r2SCAN gives BaAg2AuIn (space group Imm2) an average imaginary part of the interband relative permittivity (800–2500 nm) of 37.
r2SCAN predicts that intermetallic ScNbRu2 (space group Pmma) has a Sc 3d contribution to N(E_F) in states per eV per Sc atom of 0.14, a Nb 4d contribution to N(E_F) in states per eV per Nb atom of 0.38 and a Ru 4d contribution to N(E_F) in states per eV per Ru atom of 0.20.
r2SCAN+U+rVV10 shifted to the HSE06 gap predicts that CaCo4Te4O12Cl2 (space group C2/c) has a direct absorption edge (α = 1 μm⁻¹) of 4.14 eV, a calculated absorption edge offset above E_g of 0.18 eV, a direct absorption edge (α = 10 μm⁻¹) of 4.60 eV, an absorption coefficient at 589 nm from direct transitions of 0.00 per μm and a limiting efficiency of a 0.5-micrometre-thick solar cell based on the direct absorption spectrum of 0.0 %.
r2SCAN gives NiS (space group P63/m) an average volume of nickel atoms by Bader partitioning of 12.0 Å³ and an average volume of sulfur atoms by Bader partitioning of 22.7 Å³.
r2SCAN predicts that cubic perovskite lanthanum gallate has a La 5d orbital occupancy per atom of 1.1, a centre of gravity of the occupied La 5d states with respect to the top of the valence band of -2.27 eV, a La 4f orbital occupancy per atom of 0.2, a centre of gravity of the occupied La 4f states with respect to the top of the valence band of -1.41 eV, a Ga 4s orbital occupancy per atom of 0.4 and a centre of gravity of the occupied Ga 4s states with respect to the top of the valence band of -5.96 eV.
r2SCAN+rVV10 predicts that 4H-lead(II) iodide (space group P63mc) has a Pb 6s orbital occupancy per atom of 2.0, a centre of gravity of the occupied Pb 6s states with respect to the top of the valence band of -6.92 eV, a Pb 6p orbital occupancy per atom of 1.6, an I 5p orbital occupancy per atom of 5.3 and a centre of gravity of the occupied I 5p states with respect to the top of the valence band of -1.56 eV.
r2SCAN+U predicts that V4O9 (space group C2/m) has an average volume of vanadium atoms by Bader partitioning of 7.6 Å³ and an average volume of oxygen atoms by Bader partitioning of 15.8 Å³.
r2SCAN shifted to the HSE06 gap gives AlGeF5 (space group Immm) a direct absorption edge (α = 1 μm⁻¹) of 6.01 eV, a calculated absorption edge offset above E_g of 0.81 eV, a direct absorption edge (α = 10 μm⁻¹) of 6.13 eV, an absorption coefficient at 589 nm from direct transitions of 0.00 per μm and a limiting efficiency of a 0.5-micrometre-thick solar cell based on the direct absorption spectrum of 0.0 %.
HSE06 predicts that magnesium cobalt vanadium oxide (Mg6CoVO8) (space group P4/mmm) has a largest sphere-integrated Co moment magnitude of 2.59 μ_B and a largest sphere-integrated V moment magnitude of 2.19 μ_B.
r2SCAN+rVV10 predicts that iridium vanadium selenide (IrVSe4) (space group Cm) has an average volume of iridium atoms by Bader partitioning of 16.4 Å³, an average volume of vanadium atoms by Bader partitioning of 9.3 Å³ and an average volume of selenium atoms by Bader partitioning of 24.5 Å³.
r2SCAN gives calcium copper germanide (CaCu2Ge2) (space group I4/mmm) an average net Bader charge per Ca atom of 1.40 e, an average net Bader charge per Cu atom of -0.14 e and an average net Bader charge per Ge atom of -0.56 e.
HSE06 gives rubidium potassium barium bromide (RbKBa2Br6) (space group R3) a calculated smallest valence-to-conduction band separation at the same k-point of 5.73 eV, a calculated energy gap including spin-orbit interaction of 5.57 eV and a calculated minimum direct band gap with spin-orbit coupling of 5.57 eV.
r2SCAN gives intermetallic Sc2MnCo3 (space group P63/mmc) a Sc 3d orbital occupancy per atom of 2.0, an occupied Sc 3d band center relative to the Fermi level of -2.00 eV, a Mn 3d orbital occupancy per atom of 5.8, an occupied Mn 3d band center relative to the Fermi level of -2.30 eV, a Co 3d orbital occupancy per atom of 7.8 and an occupied Co 3d band center relative to the Fermi level of -2.59 eV.
r2SCAN+rVV10 predicts that Ba6ZnN2 (space group C2/m) has a resistivity × MFP, worst axis of 453 ×10⁻¹⁶ Ω m².
r2SCAN+rVV10 gives HgSb4S8 (space group C2/c) an electron effective mass along the b axis of 0.26 mₑ, an electron effective mass at 6° from [101] of 0.43 mₑ and a m_e* (20° from [100]) of 1.2 mₑ.
r2SCAN predicts that intermetallic TiTa (space group P21/m) has an electronic density of states at the Fermi level N(E_F) of 1.13 per eV per atom.